GaB2P2Sb (space group P3m1), neutral B interstitial, 24-atom cell; SCAN (remark: doubtful: the moment doesn't fit the electron count, so bands are partly filled on this k-mesh); total spin magnetic moment of the cell 0.667 Bohr magnetons; largest local magnetic moment (spin contribution) 0.072 Bohr magnetons
Ba2SrNBi (space group P2/m), Ge substituting for Bi, 1 in 6; r²SCAN (remark: doubtful); total spin magnetic moment of the cell 0.250 Bohr magnetons; largest local magnetic moment (spin contribution) 0.051 Bohr magnetons
Zr3GeO8 (space group I-42m), Er_{Zr} (4-fold site), 1-in-12 replacement; GGA-PBEsol; total spin magnetic moment of the cell 4 Bohr magnetons; largest local magnetic moment (spin contribution) 3.069 Bohr magnetons
Hg2Zn2S3Te (space group Pm), Sb substituting for Te (next to 3 Hg and 1 Zn), 1 in 4; OFR2 (remark: doubtful); total spin magnetic moment of the cell 0.185 Bohr magnetons; largest local magnetic moment (spin contribution) 0.034 Bohr magnetons
SiO2 (space group P1), Nb_{Si} (site 2 of 4), x_Nb = 12.5%; GGA-PBEsol; total spin magnetic moment of the cell 1 Bohr magnetons
HfVF6 (space group Fm-3m), Nb_{V}, 1-in-4 replacement; r²SCAN (remark: doubtful: a missing or small moment may come from starting with too little spin, or none); total spin magnetic moment of the cell 6 Bohr magnetons
K5AuO2Te (space group P4/mmm), Pt_{Au}, 1-in-4 replacement; EV93; total spin magnetic moment of the cell 1.005 Bohr magnetons; largest local magnetic moment (spin contribution) 0.517 Bohr magnetons
BaCaCdSb2 (space group Cmc21), neutral Sb_{Cd}, supercell size: 30 atoms; r2SCAN+D3(BJ)-ATM; total spin magnetic moment of the cell 1 Bohr magnetons; largest local magnetic moment (spin contribution) 0.203 Bohr magnetons